First-principles data

- α-quartz SiO$_{2}$, boron–phosphorus defect pair ($\mathrm{B_{Si}}$–$\mathrm{P_{Si}}$), charge +1, C1 symmetry, local vibrational mode: the 2nd highest of 2, in a phonon gap: RPBE at r²SCAN's lattice (remark: its lab check passed, but had no case like this) harmonic vibrational frequency 958 cm⁻¹
- the reaction Rh(C2H4)2(acac)* → Rh(C2H4)(acac)* + C2H4* on Rh(211), acac: acetylacetonate: harmonic transition-state theory on RPBE//rev-vdW-DF2 (remark: DFT didn't follow the whole path) log10 of the forward rate constant in s⁻¹ at 200 °C 10.0, log10 of the forward rate constant in s⁻¹ at 300 °C 10.7, log10 of the forward rate constant in s⁻¹ at 400 °C 11.1, log10 k$_{b}$ (s⁻¹ per site, unit coverages) at 300 °C -3.2, log10 of the reactive uptake coefficient per gas-surface collision at T = 300 °C -8.4
- freestanding (011)-oriented Hf$_{0.5}$Zr$_{0.5}$O$_{2}$ thin film 8 cation layers thick, cut from the ferroelectric orthorhombic Pca2_1 phase, polar axis c, Hf and Zr in alternate planes, with 1 × (O²⁻ added on the positive face and O²⁻ taken off on the negative face) per 37 Å² cell: HSE06 on r²SCAN+rVV10 geometries (remark: not checked against measurements; includes the effect of the field from its faces' net charge; it may have no barrier to the lower form; rough, as the bare film leaves this phase; only metastable) per-pair energy of adding charges to the surfaces of the bare film (negative means energetically favourable) 2.046 eV
- wurtzite AlN carrying Si on the cation sublattice at 2.08% site occupancy and C on the anion sublattice at 2.08% site occupancy, zero stress, one Al$_{47}$SiCN$_{47}$ special quasirandom structure (SQS): HSE06 (remark: this method missed its lab check) calculated bandgap (counting any defect levels) 5.11 eV
- isolated neutral Cr–Sb diatomic system, lowest state found, E(AB) − E(A) − E(B): scalar-relativistic LDA (remark: not checked against measurements) interatomic potential energy U(r) at r = 0.7 Å 612.3 eV, interatomic potential energy U(r) at r = 0.8 Å 378.6 eV, interatomic potential energy U(r) at r = 0.9 Å 246.1 eV, interatomic potential energy U(r) at r = 1 Å 162.0 eV, interatomic potential energy U(r) at r = 1.1 Å 106.0 eV, interatomic potential energy U(r) at r = 1.2 Å 69.07 eV
- Si3Ge (P-4m2) with Bi on 2.08% of the Si sites (7.5×10²⁰ cm⁻³), ordered alloy, periodic array of neutral dopants, site beside 2 Si and 2 Ge, at the undoped r2SCAN lattice, site symmetry mm2, no spin-orbit coupling: LAK on r²SCAN geometries (remark: the same calculation in HSE06 missed its lab check; another form is close in energy, and other methods may prefer it) calculated electron-induced band gap change in the pristine host (jellium model, equal carrier density) 0.003 eV
- adsorbed C$_{2}$H$_{5}$ on the (111) surface of platinum, slab area 1.29 × 10⁻¹⁴ cm² per cell: r²SCAN+rVV10//rev-vdW-DF2 adlayer formation energy per adsorbate at 7.0/nm², with gaseous CH$_{4}$ and H$_{2}$ as reference states 1.11 eV, adlayer formation energy per adsorbate at 7.8/nm², with gaseous CH$_{4}$ and H$_{2}$ as reference states 1.35 eV, adlayer formation energy per adsorbate at 9.3/nm², with gaseous CH$_{4}$ and H$_{2}$ as reference states 1.76 eV
- an O vacancy holding one H in amorphous Ga-Zn oxide (Ga:Zn = 2:1), charge -1, with H bonded to Ga at 1.63 Å, Zn at 1.65 Å, and 2.55 Å from the nearest O: r²SCAN (remark: a learned potential made the glass; this method's wavenumbers just missed their lab check) ω$_{max}$ of H (harmonic) 1917 cm⁻¹, Bader charge on H -0.45 e